transition-state theory on rev-vdW-DF2//r2SCAN+rVV10 gives the reaction O-[C6H15Si]* + Ru(EtCp)2 → O-Ru(EtCp)* + [C6H15Si]EtCp (Ru(EtCp)2 = bis(ethylcyclopentadienyl)ruthenium) at a full inhibitor layer of butyl(dimethylamino)dimethylsilane (bound by SiMe2(nBu)(NMe2) + H* → SiC6H15* + C2H7N; 2.1 per nm²) on a-SiO$_{2}$ (4.1 OH/nm²) (cell footprint 1.45 nm², gas pressure set to 10 Pa) (remark: not checked against measurements; from a constrained structure, not a true saddle; one patch of a glass that a learned potential made; the final products' energy is unknown; the slab has a lower form; with estimated vibrations) a log10 of the site-normalised net rate (s⁻¹) at 150 °C, parallel reactions not considered of -47.3, a log10 of the site-normalised net rate (s⁻¹) at 250 °C, parallel reactions not considered of -38.9 and a log10 of the site-normalised net rate (s⁻¹) at 350 °C, parallel reactions not considered of -33.2.
transition-state theory on r2SCAN+rVV10 predicts that the reaction CoCp2 → C10H9Co* + H* (by C-H scission; CoCp2 = bis(cyclopentadienyl)cobalt) at a full inhibitor layer of acetylacetone (enol) (bound by Hacac → C5H7O2* + ½ H2; 2.7 per nm²), less one molecule per cell, on clean copper (111) surface (cell footprint 1.48 nm², gas pressure set to 10 Pa) (remark: not checked against measurements; assumes that the H is carried off; the inhibitors move aside, over an unknown barrier; with estimated vibrations) has a log10 of the site-normalised net rate (s⁻¹) at 150 °C, parallel reactions not considered of -2.0, a log10 of the site-normalised net rate (s⁻¹) at 250 °C, parallel reactions not considered of -1.9 and a log10 of the site-normalised net rate (s⁻¹) at 350 °C, parallel reactions not considered of -1.8.
transition-state theory on r2SCAN+rVV10 gives the reaction N-[C4H8O]* + Hf(NMe2)4 → N-Hf(NMe2)3* + [C4H8O]NMe2* (Hf(NMe2)4 = tetrakis(dimethylamido)hafnium) at a full inhibitor layer of butanal (bound by butanal → C4H8O*; 0.9 per nm²) on amorphous Si$_{3}$N$_{4}$, surface groups: 4.3 NH$_{2}$/nm² + 4.3 NH/nm² (cell footprint 1.16 nm², gas pressure set to 10 Pa) (remark: not checked against measurements; its edge-sharing tetrahedra may be unusually reactive; one patch of a glass that a learned potential made; the product can fall back, so it assumes a further step that takes 1 s; the slab has a lower form; with estimated vibrations) a log10 of the site-normalised net rate (s⁻¹) at 150 °C, parallel reactions not considered of -22.5, a log10 of the site-normalised net rate (s⁻¹) at 250 °C, parallel reactions not considered of -19.6 and a log10 of the site-normalised net rate (s⁻¹) at 350 °C, parallel reactions not considered of -18.2.
transition-state theory on r2SCAN+rVV10 gives the reaction C6H13S* + H2O → HexSH + OH* at a full inhibitor layer of hexanethiol (bound by HexSH + OH* → C6H13S* + H2O; 4.2 per nm²) on a-HfO$_{2}$ (6.7 OH/nm²) (cell footprint 1.19 nm², gas pressure set to 10 Pa) (remark: this method missed its lab check on layers' densities and losses; one patch of a glass that a learned potential made; the loss may only thin the layer) a log10 of the site-normalised net rate (s⁻¹) at 150 °C, parallel reactions not considered of -1.9, a log10 of the site-normalised net rate (s⁻¹) at 250 °C, parallel reactions not considered of -1.3, a log10 of the site-normalised net rate (s⁻¹) at 350 °C, parallel reactions not considered of -0.8 and a log10 of the site-normalised net rate (s⁻¹) at 450 °C, parallel reactions not considered of -0.5.
transition-state theory on r2SCAN+rVV10 predicts that the reaction Hhfac → hfac* + H* (by O-H scission; Hhfac = hexafluoroacetylacetone (enol)) on clean ruthenium (0001) surface (cell footprint 1.01 nm², gas pressure set to 10 Pa) (remark: this method missed its lab check on sticking probabilities; with estimated vibrations) has a log10 of the site-normalised net rate (s⁻¹) at 150 °C, parallel reactions not considered of 4.2, a log10 of the site-normalised net rate (s⁻¹) at 250 °C, parallel reactions not considered of 4.2, a log10 of the site-normalised net rate (s⁻¹) at 350 °C, parallel reactions not considered of 4.2 and a log10 of the site-normalised net rate (s⁻¹) at 450 °C, parallel reactions not considered of 4.1.
transition-state theory on HSE06-D3(BJ)//r2SCAN+rVV10 gives the reaction Ru(chd)(CO)3 → Ru(chd)(CO)2* + CO (Ru(chd)(CO)3 = tricarbonyl(1,3-cyclohexadiene)ruthenium) on a-Al$_{2}$O$_{3}$ (7.2 OH/nm²) (cell footprint 1.11 nm², gas pressure set to 10 Pa) (remark: r2SCAN+rVV10 missed its lab check on sticking probabilities; one patch of a glass that a learned potential made; other bonds change too; the slab has a lower form) a log10 of the site-normalised net rate (s⁻¹) at 150 °C, parallel reactions not considered of -9.1, a log10 of the site-normalised net rate (s⁻¹) at 250 °C, parallel reactions not considered of -7.6, a log10 of the site-normalised net rate (s⁻¹) at 350 °C, parallel reactions not considered of -6.5 and a log10 of the site-normalised net rate (s⁻¹) at 450 °C, parallel reactions not considered of -5.7.
transition-state theory on rev-vdW-DF2//r2SCAN+rVV10 predicts that the reaction [C6H5N]H* + MoO2Cl2 → [C6H5N]MoOCl2(OH)* at a full inhibitor layer of aniline (bound by aniline → C6H6N* + ½ H2; 2.0 per nm²), less one molecule per cell, on clean cobalt (0001) surface (cell footprint 1.47 nm², gas pressure set to 10 Pa) (remark: not checked against measurements; a higher saddle may lie on the way; an upper limit; other bonds change too; with estimated vibrations) has a log10 of the site-normalised net rate (s⁻¹) at 250 °C, parallel reactions not considered of 4.2, a log10 of the site-normalised net rate (s⁻¹) at 400 °C, parallel reactions not considered of 4.2 and a log10 of the site-normalised net rate (s⁻¹) at 550 °C, parallel reactions not considered of 3.8.
transition-state theory on r2SCAN+rVV10 gives the reaction [C4H9O3P]H* + Mo(NtBu)2(NMe2)2 → [C4H9O3P]Mo(NtBu)2(NMe2)* + HNMe2 (Mo(NtBu)2(NMe2)2 = bis(tert-butylimido)bis(dimethylamido)molybdenum) at a full inhibitor layer of butylphosphonic acid (bound by BuPO3H2 → PC4H10O3* + ½ H2; 5.6 per nm²), less one molecule per cell, on clean TiN(100) (cell footprint 1.78 nm², gas pressure set to 10 Pa) (remark: not checked against measurements; from a constrained structure, not a true saddle; the final products' energy is unknown; with estimated vibrations) a log10 of the site-normalised net rate (s⁻¹) at 150 °C, parallel reactions not considered of -49.9, a log10 of the site-normalised net rate (s⁻¹) at 250 °C, parallel reactions not considered of -41.7 and a log10 of the site-normalised net rate (s⁻¹) at 350 °C, parallel reactions not considered of -36.2.
transition-state theory on r2SCAN+rVV10 gives the reaction MoCl5 → MoCl4* + Cl* at a full inhibitor layer of iodoethane (bound by EtI → C2H4* + I* + ½ H2; 2.7 per nm²), less one molecule per cell, on clean tungsten (110) surface (cell footprint 1.48 nm², gas pressure set to 10 Pa) (remark: not checked against measurements; an unconfirmed saddle; the inhibitors move aside, over an unknown barrier; the product can fall back, so it assumes a further step that takes 1 s; the reference layer relaxed to a lower form; with estimated vibrations) a log10 of the site-normalised net rate (s⁻¹) at 250 °C, parallel reactions not considered of -0.8, a log10 of the site-normalised net rate (s⁻¹) at 400 °C, parallel reactions not considered of -0.4 and a log10 of the site-normalised net rate (s⁻¹) at 550 °C, parallel reactions not considered of -0.1.
transition-state theory on rev-vdW-DF2//r2SCAN+rVV10 predicts that the reaction Hf(NMe2)4 → Hf(NMe2)3* + NMe2* (Hf(NMe2)4 = tetrakis(dimethylamido)hafnium) at a full inhibitor layer of 3-hexyne (bound by hexyne → C6H9* + ½ H2; 3.0 per nm²) on clean platinum (111) surface (cell footprint 1.67 nm², gas pressure set to 10 Pa) (remark: not checked against measurements; from a constrained structure, not a true saddle; the final products' energy is unknown; with estimated vibrations) has a log10 of the site-normalised net rate (s⁻¹) at 150 °C, parallel reactions not considered of -55.5, a log10 of the site-normalised net rate (s⁻¹) at 250 °C, parallel reactions not considered of -46.3 and a log10 of the site-normalised net rate (s⁻¹) at 350 °C, parallel reactions not considered of -40.1.
transition-state theory on HSE06-D3(BJ)//r2SCAN+rVV10 predicts that the reaction O-H* + Ru(EtCp)2 → O-Ru(EtCp)* + EtCpH (Ru(EtCp)2 = bis(ethylcyclopentadienyl)ruthenium) at a full inhibitor layer of butanethiol (bound by BuSH + OH* → C4H9S* + H2O; 3.1 per nm²), less one molecule per cell, on a-Ta$_{2}$O$_{5}$ (4.7 OH/nm²) (cell footprint 1.27 nm², gas pressure set to 10 Pa) (remark: not checked against measurements; no saddle was found; one patch of a glass that a learned potential made; the products lie above the transition state; the slab has a lower form; with estimated vibrations) has a log10 of the site-normalised net rate (s⁻¹) at 150 °C, parallel reactions not considered of -10.1, a log10 of the site-normalised net rate (s⁻¹) at 250 °C, parallel reactions not considered of -4.9 and a log10 of the site-normalised net rate (s⁻¹) at 350 °C, parallel reactions not considered of -3.2.
transition-state theory on optB88-vdW//r2SCAN+rVV10 gives the reaction Hf(NMe2)4 → Hf(NMe2)3* + NMe2* (Hf(NMe2)4 = tetrakis(dimethylamido)hafnium) at a full inhibitor layer of butylphosphonic acid (bound by BuPO3H2 → PC4H10O3* + ½ H2; 5.9 per nm²), less one molecule per cell, on clean molybdenum (110) surface (cell footprint 1.54 nm², gas pressure set to 10 Pa) (remark: not checked against measurements; a structure isn't fully relaxed; a surface atom is drawn up, over an unknown barrier; from a constrained structure, not a true saddle; the final products' energy is unknown; the inhibitors move aside, over an unknown barrier; the reference layer relaxed to a lower form; with estimated vibrations) a log10 of the site-normalised net rate (s⁻¹) at 150 °C, parallel reactions not considered of -108.0, a log10 of the site-normalised net rate (s⁻¹) at 250 °C, parallel reactions not considered of -88.6 and a log10 of the site-normalised net rate (s⁻¹) at 350 °C, parallel reactions not considered of -75.4.
transition-state theory on rev-vdW-DF2//r2SCAN+rVV10 predicts that the reaction O-H* + Hf(NMe2)4 → O-Hf(NMe2)3* + HNMe2 (Hf(NMe2)4 = tetrakis(dimethylamido)hafnium) at a full inhibitor layer of trimethoxy(propyl)silane (bound by Si(nPr)(OMe)3 + H* → SiC5H13O2* + CH4O; 2.3 per nm²), less one molecule per cell, on hydroxylated monoclinic ZrO$_{2}$ (-111) surface with a bridging OH density of 4.5 nm⁻² (cell footprint 1.33 nm², gas pressure set to 10 Pa) (remark: not checked against measurements; with estimated vibrations) has a log10 of the site-normalised net rate (s⁻¹) at 150 °C, parallel reactions not considered of 4.1, a log10 of the site-normalised net rate (s⁻¹) at 250 °C, parallel reactions not considered of 4.0 and a log10 of the site-normalised net rate (s⁻¹) at 350 °C, parallel reactions not considered of 2.6.
transition-state theory on rev-vdW-DF2//r2SCAN+rVV10 gives the reaction Si-H* + aniline → Si-NHPh* + H2 on hydrogen-passivated Si$_{0.5}$Ge$_{0.5}$(100)-(2×1) surface with a single H on every dimer atom (cell footprint 1.22 nm², gas pressure set to 10 Pa) (remark: this method missed its lab check on sticking probabilities; one random arrangement of the alloy) a log10 of the site-normalised net rate (s⁻¹) at 150 °C, parallel reactions not considered of -13.9, a log10 of the site-normalised net rate (s⁻¹) at 250 °C, parallel reactions not considered of -11.3, a log10 of the site-normalised net rate (s⁻¹) at 350 °C, parallel reactions not considered of -9.6 and a log10 of the site-normalised net rate (s⁻¹) at 450 °C, parallel reactions not considered of -8.3.
transition-state theory on optB88-vdW//r2SCAN+rVV10 predicts that the reaction O-H* + HfI4 → O-HfI3* + HI on a-TiO$_{2}$ (4.1 OH/nm²) (cell footprint 1.46 nm², gas pressure set to 10 Pa) (remark: r2SCAN+rVV10 missed its lab check on sticking probabilities; one patch of a glass that a learned potential made) has a log10 of the site-normalised net rate (s⁻¹) at 150 °C, parallel reactions not considered of 4.0, a log10 of the site-normalised net rate (s⁻¹) at 250 °C, parallel reactions not considered of 3.9, a log10 of the site-normalised net rate (s⁻¹) at 350 °C, parallel reactions not considered of 3.9 and a log10 of the site-normalised net rate (s⁻¹) at 450 °C, parallel reactions not considered of 3.9.